Calculated properties

## Mn1 O4 Sr2, slab model of the (001) surface, ≈12 Å thick, Sr → Pb substitution at the outermost Sr sites
PBE results
density of states N(E) averaged over approximately EF ± 0.2 eV: 0.112 states/eV per atom
spin polarisation near the Fermi level: 98.47 %
largest local spin magnetic moment μ_spin: 2.648 μB

## Ba1 Pb1 in Cmcm, #63
PBEsol results
density of states N(E) averaged over approximately EF ± 0.2 eV: 0.432 states/eV per atom

## L21 TiRu₂Al(110) surface, thickness t = 12.8 Å
PBEsol results
density of states N(E) averaged over approximately EF ± 0.2 eV: 0.718 states/eV per atom

## Li2 Mg1 Tl1(110) surface in Fm3̄m, #225, thickness t = 9.4 Å
PW91 results
density of states N(E) averaged over approximately EF ± 0.2 eV: 0.405 states/eV per atom